Calculations on a chromium dopant on a zirconium site (Cr(Zr)) in zirconium diboride [#191] (Δμ_i ≤ 0 and vacancy E_f ≥ 0 as the only bounds on the rich limits, no limits from other compounds) with r2SCAN (remark: not checked against measurements; may not be converged with the cell's size) yield a solution energy (Zr-rich, Cr from bulk Cr) of 3.39 eV and a solution energy (B-rich, Cr from bulk Cr) of 0.19 eV.
Calculations on the reaction H2O* + I* → HI* + OH* on Al-terminated NiAl(100) with harmonic transition-state theory on rev-vdW-DF2 (remark: this method missed its lab check on barriers; a lower minimum lies just before the saddle; no saddle was found on the path) yield a log10 of the forward rate constant in s⁻¹ (200 °C, per site at unit coverages) of 5.0, a log10 of the forward rate constant in s⁻¹ (300 °C, per site at unit coverages) of 6.5 and a log10 of the forward rate constant in s⁻¹ (400 °C, per site at unit coverages) of 7.6.
With HSE06-D3(BJ), we obtain for the band of the rock of CH3 bonded to Si (the highest in wavenumber of 3 such; 3 modes per cell) at the reacting site before the step O-SiMe3* + SiCl4 → O-SiCl3* + SiMe3Cl (earlier: SiMe3(NMe2) binds at O-H and loses NMe2 as HNMe2) on SiO2(101) (α-cristobalite, 4.9 single silanols/nm²) (simulation cell of 1.6 nm²) (remark: not checked against measurements) an infrared intensity (per cell, field normal to the surface) of 20 km/mol.
Calculations on a C atom (in C7H9Mn; bonded to 3 C and Mn) of the adsorbed product of the step Si-H* + Mn(EtCp)2 → Si-Mn(EtCp)* + EtCpH on H-covered Si(100)-p(2×1) with all dimers doubly occupied (one H per dimer Si) (at a coverage of 0.85/nm²) with r2SCAN ΔSCF on r2SCAN+rVV10 geometries (remark: not checked against measurements; the free molecule's spin state is unsure; the product may have lower forms) yield a core-level C 1s binding-energy shift (relative to C bonded to 4 H in gaseous CH4) of -1.26 eV, an initial-state part of the C 1s shift (relative to C bonded to 4 H in gaseous CH4) of 1.70 eV and a final-state (screening) part of the C 1s shift (relative to C bonded to 4 H in gaseous CH4) of -2.96 eV.